Crystal  Symmetry  Functional  Remark  Result
Sr2Ca4Te5Se  C2/m  PBEsol  -  B0 40 GPa
Rb2InBiIBr5  P1  r²SCAN  -  hole effective mass (harmonic mean over directions) 0.241 m₀; GH 4.16 GPa; E_VRH 11.31 GPa; polycrystalline Poisson's ratio ν (Hill average) 0.360; longitudinal acoustic velocity (polycrystalline average) 2.156 km/s
ordered Zn0.5Cd0.5S0.25Se0.5Te0.25  Amm2  PET-OMat-S+D3(BJ) (machine-learned potential)  -  V/N 26.1 Å³ per atom
Fr2ZnF4  I4/mmm  HSE06  -  electron effective mass m* 0.37 m₀
VWSi2C4  P3m1  BLYP  -  enthalpy of formation -0.04 eV/atom
PtBa2H4  I4/mmm  HSE06  doubtful: two programs disagree under PBEsol  ρ 6.426 g/cm³; c-axis lattice parameter 14.59 Å
NbAlO4  F-43m  PBEsol  -  lowest Γ-point phonon frequency excluding acoustic modes (imaginary reported as negative) 50.78 cm-1; mean electronic dielectric constant ε∞ 2.318; direction-averaged n(0) 1.523; extraordinary minus ordinary refractive index 0.000
Pd2CoSc3  P4/mmm  PBEsol  -  DOS near EF (about ±0.2 eV) 0.568 states/eV per atom; spin polarisation near the Fermi level 6.00 %; highest spin moment of any atom 0.582 μ_B